Calculated properties

Calculations on BaSeBr [Immm, #71] with DFT (PBEsol) (remark: without LO-TO splitting) yield a highest-frequency Γ mode without LO–TO splitting of 271 cm-1.
With MACE-MPA-0 (machine-learned potential), we obtain for Zn₂AuGaSe₄ [Amm2, #38] (remark: without LO-TO splitting) a highest-frequency Γ mode without LO–TO splitting of 231 cm-1.
With DFT (PBEsol), we obtain for InAlS₃ [R3c, #161] ((0001) biaxial strain, ε = -1%) (remark: without LO-TO splitting) a highest-frequency Γ mode without LO–TO splitting of 375 cm-1.
Calculations on MgZrN₂ [P3m1, #156] with DFT (PBEsol) (remark: without LO-TO splitting) yield a highest-frequency Γ mode without LO–TO splitting of 663 cm-1.
With PET-OMat-S (machine-learned potential), we obtain for BaMgAgGa₂ [F222, #22] (remark: without LO-TO splitting) a highest-frequency Γ mode without LO–TO splitting of 220 cm-1.
Calculations on CuAsN₂ [I-42d, #122] with PET-OMAD-S (machine-learned potential) (remark: without LO-TO splitting) yield a highest-frequency Γ mode without LO–TO splitting of 694 cm-1.
With PET-OMat-S (machine-learned potential), we obtain for TaFe₆Cd [P4/mmm, #123] (remark: without LO-TO splitting) a highest-frequency Γ mode without LO–TO splitting of 276 cm-1.
Calculations on CdHg4Se2Te3 [C2/m] with SevenNet-0 (machine-learned potential) (remark: without LO-TO splitting) yield a highest-frequency Γ mode without LO–TO splitting of 127 cm-1.